Zn6S3Se2Te in C222 by HSE06 -> theoretical widest gap near the Fermi level 2.541 eV, theoretical gap between filled and empty levels 2.541 eV
intermetallic Gd3Ni3Al2Ga in Amm2 by PBEsol -> density 8.063 g/cm³, mean distance to the nearest neighbour 2.662 Å, lattice constant a 3.892 Å, lattice constant b 11.89 Å, lattice constant c 6.867 Å, mean distance from Al to its 12 nearest neighbours 2.903 Å
scandium iridium telluride (Sc6IrTe2) in P31m, Cl atom occupying a Te lattice site (Cl_Te), on 1 of 12 sublattice sites by PBEsol -> substitution energy 0.76 eV
calcium sulfide (Ca4S3) in R-3m, (10-11) surface, 6.8 Å thick film by r²SCAN -> work function 3.63 eV
rutile germanium(IV) oxide, Pt atom occupying a Ge lattice site (Pt_Ge), on 1 of 8 sublattice sites by AM05 (remark: doubtful: it includes the strain energy of another functional's geometry) -> substitution energy 3.53 eV
Ca2Ni3ZnSi4 in C222, Pd substituting for Ni (4-fold site), 1 in 9 by r²SCAN -> lattice constant a 5.657 Å, lattice constant b 5.668 Å, lattice constant c 9.740 Å, mean distance from the doped site to its 4 nearest neighbours 2.528 Å, change in volume per atom 1.153 %
La2NiCuO6 in R-3, (11-20) surface, 10.9 Å film by HSE06 -> work function 5.79 eV
InGaAl2B2Sb6 in P1 by PBEsol -> energy of mixing from GaAlBSb3 and InAlBSb3 in the Cm structure 1.581 meV/atom
dititanium nitride in P-31m, (10-11) surface, 6.5 Å thick film by PBEsol -> density of states within about 0.2 eV of the Fermi level 0.913 states/eV per atom
LiLaC2N4 in P21/m, Cd atom occupying a Li lattice site (Cd_Li), on 1 of 4 sublattice sites by optB88-vdW (remark: doubtful) -> net spin moment of the cell 0.000 μB, largest spin moment on one atom 0.000 μB
intermetallic W7Cr6 in R-3m, (10-11) surface, 12.4 Å thick film by BEEF-vdW -> work function 4.64 eV
ZrS2 in P63mc, As substituting for S (site 1 of 2), 1 in 16 by r2SCAN+D3(BJ) -> substitution energy 3.00 eV
ordered Hf0.8Zr0.2SSe in Cm by rVV10 -> hole mass (harmonic mean over directions) 0.301 m_e, shear modulus (Hill average) 23.80 GPa, Young's modulus (Hill average) 58.92 GPa, Poisson's ratio (Hill average) 0.238
rhombohedral barium bismuth oxide, Zr atom occupying a Bi lattice site (Zr_Bi) (site 1 of 2), on 1 of 8 sublattice sites by r2SCAN+SOC (remark: doubtful: it includes the strain energy of another functional's geometry) -> substitution energy -8.01 eV
intermetallic Ag2Zn2Sn in P4/mbm, Au atom occupying a Zn lattice site (Au_Zn), on 1 of 12 sublattice sites by r²SCAN -> density of states within about 0.4 eV of the Fermi level 0.275 states/eV per atom
In2Se in P63/mmc by TM (remark: doubtful) -> density of states within about 0.4 eV of the Fermi level 0.300 states/eV per atom